{"compound": "InAsSe3", "space_group": "C2/m", "method": "r2SCAN+rVV10", "elastic constant (C46) [GPa]": 6.2}
{"compound": "Sc4Mg3Ga", "space_group": "P4/mmm", "method": "DFT (r2SCAN)", "elastic constant (C11) [GPa]": 80.2, "elastic constant (C12) [GPa]": 44.9, "elastic constant (C13) [GPa]": 50.9, "elastic constant (C33) [GPa]": 64.1, "elastic constant (C44) [GPa]": 66.3, "elastic constant (C66) [GPa]": 53.4}
{"compound": "LaNi2Si3", "space_group": "I4/mmm", "method": "DFT (r2SCAN)", "elastic constant (C11) [GPa]": 222, "elastic constant (C12) [GPa]": 42.4, "elastic constant (C13) [GPa]": 94.1, "elastic constant (C33) [GPa]": 197, "elastic constant (C44) [GPa]": 83.4, "elastic constant (C66) [GPa]": 53.3}
{"compound": "Co5Ni", "space_group": "Cm", "method": "DFT (r2SCAN)", "elastic constant (C11) [GPa]": 382, "elastic constant (C12) [GPa]": 141, "elastic constant (C13) [GPa]": 141, "elastic constant (C22) [GPa]": 378, "elastic constant (C23) [GPa]": 179, "elastic constant (C33) [GPa]": 344}
{"compound": "Ba2Hg", "space_group": "I4/mmm", "method": "r2SCAN+rVV10", "elastic constant (C11) [GPa]": 37.0, "elastic constant (C12) [GPa]": 11.9, "elastic constant (C13) [GPa]": 9.9, "elastic constant (C33) [GPa]": 25.2, "elastic constant (C44) [GPa]": 7.1, "elastic constant (C66) [GPa]": 12.3}
{"compound": "HfIr4Zn2Sn", "space_group": "P4/mmm", "method": "DFT (r2SCAN)", "elastic constant (C11) [GPa]": 320, "elastic constant (C12) [GPa]": 151, "elastic constant (C13) [GPa]": 208, "elastic constant (C33) [GPa]": 253, "elastic constant (C44) [GPa]": 104, "elastic constant (C66) [GPa]": 122}
{"compound": "NaCl-type tin monosulfide", "method": "DFT (r2SCAN)", "elastic constant (C11) [GPa]": 143, "elastic constant (C12) [GPa]": 16.2, "elastic constant (C44) [GPa]": 21.1}
{"compound": "Sc4PtZnGa2", "space_group": "R-3m", "method": "DFT (r2SCAN)", "elastic constant (C11) [GPa]": 172, "elastic constant (C12) [GPa]": 66.5, "elastic constant (C13) [GPa]": 50.4, "elastic constant (C33) [GPa]": 192, "elastic constant (C44) [GPa]": 39.1, "elastic constant (C14) [GPa]": -20.6}